Simulation summary

ordered Al0.25In0.5Ga0.25Te0.5Se0.25S0.25 (#8) by rVV10 -> bulk modulus 25 GPa
GeF4 (I-43m), at 2 GPa by PBEsol+D3 -> wavenumber of the lowest-lying optical phonon at the Brillouin zone centre (negative if imaginary) 163.3 1/cm
AgBr2Cs (#166), in the RbAgBr2 lattice by HSE06 -> calculated bandgap 3.62 eV
CsMg4PAs2 (P4/mmm), at 3 GPa by vdW-DF3-opt1 -> wavenumber of the lowest-lying optical phonon at the Brillouin zone centre (negative if imaginary) 65.33 1/cm
YGaSe2 (Pm) by HISS -> calculated bandgap 1.06 eV
Na2LiSb (F-43m) by optB88-vdW -> C44 20.35 GPa, VRH Poisson's ratio 0.278, polycrystalline longitudinal sound velocity 3.739 km/s, v_t (polycrystal) 2.074 km/s, θ_D from the mean sound velocity 241.8 K
CsKAg2O4 (C2), -1% biaxial strain in the (001) plane by HSE06 -> calculated bandgap 2.85 eV
Ba2Bi2O2S3 (#12), (100) in-plane biaxial strain of -0.75% by r2SCAN -> wavenumber of the lowest-lying optical phonon at the Brillouin zone centre (negative if imaginary) 45.03 1/cm, average ε_∞ 6.837, zero-frequency electronic refractive index (directional average) 2.615
Ba3La4O9 (R-3) by r2SCAN -> ΔE_f -3.27 eV atom⁻¹
anti-rutile dititanium nitride, -1.5% strain applied along the [110] axis by GFN1-xTB (tight binding) -> wavenumber of the lowest-lying optical phonon at the Brillouin zone centre (negative if imaginary) -140.8 1/cm
ordered AlAs0.2Sb0.8 (#160) by LDA -> calculated smallest valence-to-conduction band gap at the same k-point 0.538 eV
AgS4Sn2Y (#10), -1% strain applied along the [001] axis by DD-r2SCANH -> calculated bandgap 1.13 eV